Compound	Case	Functional	Remark	Site-averaged aa component of the Nb Born effective charge tensor [e]	Average Born effective charge of Nb along the b axis [e]	Born effective charge along c averaged over all Nb ions [e]	Site-averaged aa component of the Hf Born effective charge tensor [e]	Average Born effective charge of Hf along the b axis [e]	Born effective charge along c averaged over all Hf ions [e]
perovskite (SrHfO3)_8 cell with Zn occupying 1 and Nb occupying 2 of the Hf positions	lowest arrangement found, stress-free, space group P-1, pseudocubic axes a ≤ b ≤ c	PBEsol on r²SCAN+rVV10 geometries	not checked against measurements	7.07	6.75	6.75	5.90	5.85	5.84